First-principles data

[DD-r2SCANH] ScZrTaO6 (P-31c): computed min. direct gap = 5.865 eV
[sX-LDA] Cs3K2AgSb2 (R-3m, rhombohedral), ε_biax = -3.6% in the (10-10) plane, all other strains zero: computed min. direct gap = 1.650 eV
[DD-PBE0] Cs2NaLaF6 (I4/m, tetragonal), lattice fixed to that of Rb2NaLaF6: computed min. direct gap = 11.94 eV
[HSE06+D3] ordered BCl0.5Br2.5 (Pm, monoclinic), 4 GPa: computed min. direct gap = 4.740 eV
[HSE06+D3] C9H7N3OTe (P-1, triclinic): computed min. direct gap = 2.725 eV, orientationally averaged effective hole mass (harmonic average) = 2.197 m_e
[HSE06+D3] C3H7NO2 (P-1, triclinic), 1 GPa: computed min. direct gap = 7.670 eV
[GW (G0W0 from PBEsol)] Sr2SbTaO6 (R-3), at 6 GPa: computed min. direct gap = 2.144 eV
[hybrid DFT (HSE06)] BaCF (C2/m, monoclinic): computed min. direct gap = 4.768 eV